hexagonal intermetallic CaYPt4In2 in P-6m2, (11-20) slab, film 6.8 angstroms in thickness by HSE12 (remark: doubtful) => average DOS within approximately ±0.2 eV of the Fermi level 0.294 states/eV per atom
tetragonal nickel chromium telluride NiCr2Te4 in I4_1/amd by r²SCAN (remark: doubtful) => average DOS within approximately ±0.4 eV of the Fermi level 0.587 states/eV per atom, spin polarization near the Fermi level 42.52 %, highest spin moment of any atom 3.220 μ_B
monoclinic tantalum sulfide Ta2S3 in P2_1/m, (110) slab, film 5.7 angstroms in thickness by HSE06 (remark: doubtful: this k-mesh is coarse for a metal) => ionization energy 4.64 eV
orthorhombic intermetallic Sr6AgMg in Fmmm by r²SCAN => average DOS within approximately ±0.4 eV of the Fermi level 1.000 states/eV per atom
AlB7N4P4 in Cm, sheet, 1 layer by rVV10 => average DOS within approximately ±0.2 eV of the Fermi level 0.058 states/eV per atom
tetragonal intermetallic AuAl8 in I4/mmm, (001) slab, film 6.0 angstroms in thickness by HSE06 => E_vac − EF 4.60 eV
intermetallic Ca3Mg3In2Ga, (10-10) slab, about 14 Å thick, orientation given in the ordered crystal's axes, with lithium in place of the outermost calcium by HISS (remark: doubtful) => average DOS within approximately ±0.2 eV of the Fermi level 0.336 states/eV per atom
trigonal tantalum vanadium gallium carbide TaV3Ga2C2 in P3m1, (11-20) slab, film 7.4 angstroms in thickness by vdW-DF2 => calculated E_gap 0.00 eV
Mg2Cd4S3Se3 in P3m1, neutral S vacancy (next to 3 Cd and 1 Mg), 36-atom cell, from the pure elements by r²SCAN => E_f 3.59 eV
rhombohedral YAgSSe in R-3m, (0001) slab, film 10.9 angstroms in thickness by HSE06 => EA 4.20 eV
monoclinic InSbS3 in C2/m by HSE06+D3 => electron effective mass 0.43 m₀
Mg2Si in Pnma, (001) surface, 16.0 Å film by HSE06 (remark: doubtful: it includes the strain energy of another functional's geometry) => surface energy σ 0.81 J/m^2
tetragonal SrCu2SiS4 in I-42m, (100) slab, film 9.2 angstroms in thickness by PBEsol => EA 3.55 eV
Pt2NiAl3 in P-4m2 by HSE06 => average DOS within approximately ±0.4 eV of the Fermi level 0.366 states/eV per atom
SnTe2 in P-3m1, (10-11) surface, 9.3 Å film by rev-vdW-DF2 => surface energy σ 0.49 J/m^2
monoclinic tin germanide SnGe3 in C2, V_Ge^0 center (site 3 of 5), calculated in a cell of 36 atoms by SCAN => average DOS within approximately ±0.4 eV of the Fermi level 0.199 states/eV per atom